ZnInGaO4 [R3m], Sb(Zn), modeled as ordered, charge state q = +1 by DFT-r2SCAN → smallest eigenvalue of the on-site force-constant matrix of Sb 15.4 eV/Å², intermediate principal on-site spring constant k_mid of antimony 16.2 eV/Å², on-site IFC of Sb (stiffest axis) 16.6 eV/Å²
second intermediate in the aqueous cleavage of the Si-O bond of Si(OSiH3)2(OCH3)-OSiH3 (a cluster model of SiO2) by water, 3 further explicit waters, in pure water, associative path; at this point: adduct by B3LYP-D4/C-PCM → internuclear distance of the scissile Si–O bond to the leaving group 1.757 Å
rutile GeO2 [P4_2/mnm], In(Ge), q = -1, without phonon-carrier scattering, orientational average by PBEsol (partly with r²SCAN force constants) + T-matrix and Boltzmann transport (remark: the same calculation in r2SCAN missed its lab check on dopants that give free carriers; the defect's scattering is probably a little low) → defect density required to reduce the lattice thermal conductivity by 10% at room temperature 3.4e+19 per cm³, defect density required to reduce the lattice thermal conductivity by 50% at room temperature 6.1e+20 per cm³
WSe2 [P6_3/mmc], 2H polytype, [0001] uniaxial tension, all other stress components zero by optB88-vdW (remark: the same calculation in r2SCAN+rVV10 missed its lab check) → ideal tensile strength σ_ideal at the first Cauchy stress maximum 1.76 GPa
EtSH adsorbed on bare monoclinic ZrO2(-111), undissociated, 0.75 molecules/nm² by RPA@PBEsol//r²SCAN+rVV10 (remark: not checked against measurements) → adsorption energy (negative if bound) -0.90 eV
O* on Mo(110) with 7.1 pre-adsorbed C* per nm², surface cell area 1.12 nm² by rev-vdW-DF2 (remark: this method missed its lab check on clean surfaces; the surface itself rearranges; the layer rearranges into a lower form than its reference; the layer has a lower arrangement that the search missed; the search may have missed a lower arrangement of the layer; may include a further rebuilding of the surface) → formation energy relative to H2O(g) and H2(g) -1.94 eV, change in adsorbate binding energy from the clean surface (positive = weakened, negative = strengthened) -0.11 eV
MoF5 + CH3F abstraction channel of the gas-phase MoF6 + CH3 reaction by CCSD(T)//ωB97X-D3(BJ) (remark: the same calculation in ωB97M-V missed its lab check on activation energies; its basis overbinds saddles with such heavy atoms, so the barrier is probably too low) → enthalpic barrier at 298 K from infinitely separated reactants along the doublet reaction path 55.4 kJ mol⁻¹
amorphous In-Ga-Zn-O (In:Ga:Zn = 4:2:3), O atom (bonded to 2 In and 1 Ga; 2.53 Å from the defect) at an O vacancy holding one H (charge -1; as H on metal; the missing O was bonded to 1 In, 1 Ga and 1 Zn; nearest metals Zn at 1.8 Å, In at 1.8 Å, In at 2.8 Å, In at 2.9 Å and Ga at 3.1 Å) by DFT-r2SCAN (remark: not checked against measurements; a learned potential made the glass; metals trap two of the electrons, and in HSE06 such forms are almost never as stable as charge +1; without the cell's charged background, about 0.2 eV higher per unit of positive charge; with the core hole its sign may differ) → initial-state O 1s core-level shift (CLS) from the mean O binding energy in the defect-free film -0.34 eV, initial-state contribution to the O 1s binding energy shift, referenced to the same atom with no defect present -0.13 eV